Computed values

Compound, Space group, Theory, Result, lab value
TlLiNa2Br4, "Cmcm, No. 63", r²SCAN+rVV10, distance to the next valence band 0.00 eV, -
FeMnSi2, "P21, No. 4", r2SCAN meta-GGA, log moment slope with log volume 1.50; hydrostatic bulk modulus 191 GPa, -
UH4C8O6, "P-1, No. 2", r²SCAN+rVV10 shifted to the HSE06 gap, refractive index at long wavelengths 1.85; electronic permittivity 3.43; refractive index at 589 nm 1.91; birefringence at long wavelengths 0.348; birefringence at 589 nm 0.411; Abbe number 18, -
Ag2PtSc, "I4/mmm, No. 139", r2SCAN meta-GGA, mean Bader charge (Sc) 1.66 e; mean Bader charge (Pt) -1.18 e; mean Bader charge (Ag) -0.24 e, -
bismuth oxide, "P21/c, No. 14", r2SCAN meta-GGA, formation energy -1.27 eV/atom, "Bi2O3 (monoclinic, P21/c): formation enthalpy = -574 kJ/mol (298 K)"
Ga5Y4Si2, "P2/m, No. 10", r2SCAN meta-GGA, elastic constant (C44) 71.4 GPa; elastic constant (C55) 24.0 GPa; elastic constant (C66) 69.1 GPa; elastic constant (C15) -4.2 GPa; elastic constant (C25) 4.9 GPa; elastic constant (C35) 1.0 GPa, -
CaVTeO6, P-31c, r2SCAN meta-GGA, bulk modulus 111 GPa, -
argyrodite-type Ag7AsS6, -, r²SCAN shifted to the HSE06 gap, refractive index at long wavelengths 2.69; electronic permittivity 7.23; refractive index at 589 nm 2.99; onset of direct absorption at 1 per μm 1.52 eV; calculated onset above band gap 0.02 eV; onset of direct absorption at 10 per μm 2.62 eV, -
TiPH, P-6m2, r2SCAN meta-GGA, permittivity at 633 nm (ε1) 5.6; permittivity at 633 nm (ε2) 30, -
Ni4Zr3As4, "Pm, No. 6", HSE06 hybrid DFT, calculated band gap 0.00 eV, -
V3PtBe8, P3m1, r2SCAN meta-GGA, calculated band gap with spin-orbit coupling 0.00 eV, -
MoZnF6, "C2/m, No. 12", r²SCAN+U+rVV10, formation energy -2.63 eV/atom, -
MoVSr2O6, "P2/m, No. 10", r²SCAN+U, formation energy -2.79 eV/atom, -
Ca2Pt3In5, Cmc21, r2SCAN meta-GGA, formation energy -0.77 eV/atom, -
ScAlB4, Cmmm, r2SCAN meta-GGA, interband ε2 (3 eV) 12; interband ε2 (5 eV) 9.5, -
Be2PN3, "Cmc21, No. 36", r2SCAN meta-GGA, electron density of states mass 0.59 m_e; effective density of conduction states at 300 K 1.1e+19 per cm³; distance to the next conduction band 0.30 eV; hole mass 1.0 m_e; hole density of states mass 1.6 m_e; effective density of valence states at 300 K 5.1e+19 per cm³, -
CeSrCs2O4, "P2/m, No. 10", r2SCAN meta-GGA, volume 20.2 Å³/atom, -
Pd6MgTe2, "P-62m, No. 189", r2SCAN meta-GGA, calculated band gap 0.00 eV, -
RhY2B10, "Pbam, No. 55", r2SCAN meta-GGA, states at the Fermi level per eV per atom of its element (Y 4d) 0.35; states at the Fermi level per eV per atom of its element (Rh 4d) 0.35; states at the Fermi level per eV per atom of its element (B 2p) 0.087, -
In2Pd3Se2, "R-3m, No. 166", r2SCAN meta-GGA, states at the Fermi level per eV per atom of its element (Pd 4d) 0.40; states at the Fermi level per eV per atom of its element (In 5s) 0.15; states at the Fermi level per eV per atom of its element (In 5p) 0.17; states at the Fermi level per eV per atom of its element (Se 4p) 0.46, -
V2O5, Cmcm, r²SCAN+rVV10, electron mass (along a) 2.0 m_e; electron mass (along c) 3.3 m_e; electron mass (along b) 39 m_e, -
Cu2NiSn3S8, R-3m, r2SCAN meta-GGA, field gradient Vzz (Cu) 0.50 ×10²¹ V/m²; field gradient's asymmetry (Cu) 0.24; quadrupole coupling size (Cu) 2.65 MHz; highest NQR line (Cu) 1.34 MHz; field gradient Vzz (Ni) -0.20 ×10²¹ V/m²; field gradient's asymmetry (Ni) 0.13, -
YZrAl4, F-43m, r2SCAN meta-GGA, absorption of a small sphere in water (400 to 700 nm) 11 μm²/μm³; absorption of a small sphere in water (700 to 1350 nm) 3.1 μm²/μm³, -
Ir12FeMn3, "P4/mmm, No. 123", r2SCAN meta-GGA, "sizes of spin moments (with spin-orbit coupling, Mn) 3.42 μB; sizes of spin moments (with spin-orbit coupling, Fe) 3.17 μB; net spin moment (with spin-orbit coupling) 0.67 μB per formula unit", -
Co2Ac3NaO9, "P321, No. 150", r²SCAN+U, formation energy -2.52 eV/atom, -
Al3ZnAu4La2, "P-4m2, No. 115", r2SCAN meta-GGA, volume 20.8 Å³/atom, -
Sr3Au9Sn2, Immm, r2SCAN meta-GGA, mean interband ε2 from 800 to 2500 nm 47, -
Ag2Ir4B3, "Amm2, No. 38", r2SCAN meta-GGA, bulk modulus 221 GPa, -
Tl2ZnCoF6, Fm-3m, r²SCAN+U, nearest neighbours (Zn–F) 2.06 Å; nearest neighbours (Co–F) 2.07 Å; nearest neighbours (Tl–F) 2.92 Å, -
Ru2WTa3, "P4/mmm, No. 123", r2SCAN meta-GGA, volume 16.1 Å³/atom, -
Ti2CoGe2, C2/m, r2SCAN meta-GGA, shear modulus 70.4 GPa; Young's modulus 184 GPa; Poisson ratio 0.30; density 6.79 g/cm³; hydrostatic bulk modulus 156 GPa; universal anisotropy index 0.19, -
InSr2Ge, "P21/m, No. 11", r2SCAN meta-GGA, "electrons per atom (filled shells, In 5s) 1.5; band centre from the Fermi level (filled shells, In 5s) -5.01 eV; electrons per atom (filled shells, In 5p) 2.8; band centre from the Fermi level (filled shells, In 5p) -1.31 eV; electrons per atom (filled shells, Ge 4s) 1.6; band centre from the Fermi level (filled shells, Ge 4s) -7.83 eV", -